Simulation summary

Within rev-vdW-DF2, Cu$_5$Te$_2$ (space group R-3m, no. 166) is found to have a V/N of 17.9 Å3/atom.

Within r²SCAN, CsTaF$_6$ (cesium hexafluorotantalate) (space group R-3, no. 148) is found to have a V/N of 18.1 Å3/atom.

Within r²SCAN, Bi2Cd6O9 (space group P2) is found to have a V/N of 15.0 Å3/atom.

Within r²SCAN, EuCdSbH (space group P4/nmm, no. 129) is found to have a V/N of 21.9 Å3/atom.

Within GGA-PBE, RbKPd (space group Pnma, no. 62) is found to have a V/N of 39.2 Å3/atom.

Within r²SCAN+rVV10, K5Na3Pt4As8 (space group Pmm2) is found to have a V/N of 25.2 Å3/atom.

Within GGA-PBE, Li$_7$Mn$_5$As$_6$ (space group C222, no. 21) is found to have a V/N of 17.6 Å3/atom.

Within r²SCAN, Ti$_3$ZnGa$_6$ (space group Cmmm, no. 65) is found to have a V/N of 15.2 Å3/atom.

Within r²SCAN, BaFeAlH$_6$ (space group P312, no. 149) is found to have a V/N of 10.3 Å3/atom.

Within r²SCAN, SrRh$_2$Ge$_2$ (space group I4/mmm, no. 139) is found to have a V/N of 19.1 Å3/atom.

Zr2SBr2 (space group R-3m) was studied in r²SCAN+rVV10, where its V/N equals 21.9 Å3/atom.

KMnRhS3 (space group R3m) was studied in r²SCAN, where its V/N equals 20.2 Å3/atom.

Co5O8 (space group C2/m) was studied in r²SCAN+U, where its V/N equals 10.2 Å3/atom.

Mo$_3$BC (space group Cmcm, no. 63) was studied in r²SCAN, where its V/N equals 11.6 Å3/atom.

RbIn$_2$SbO$_6$ (space group C2/m, no. 12) was studied in r²SCAN, where its V/N equals 18.2 Å3/atom.

Within GGA-PBE, TaWSi (space group Pnma) is found to have a V/N of 15.6 Å3/atom.